Calculated properties

1. Li3MnTeO6 (C2): r2SCAN+U electron effective mass along b 5.5 mₑ, conduction-band effective mass at 12° from [101] 41 mₑ
2. Ga2Mg2S5 (#164): r2SCAN+rVV10 conduction-band effective mass parallel to the ab plane 0.20 mₑ, electron effective mass along the c axis 0.48 mₑ
3. Y2GeTaN5 (#36): r2SCAN meta-GGA me*[100] 0.20 mₑ, electron effective mass along the c axis 0.75 mₑ, electron effective mass along b 1.1 mₑ
4. K3TlPu2Se6 (C2/m): r2SCAN+rVV10 electron effective mass along a direction 3° from [100] 5.2 mₑ, electron effective mass along b 16 mₑ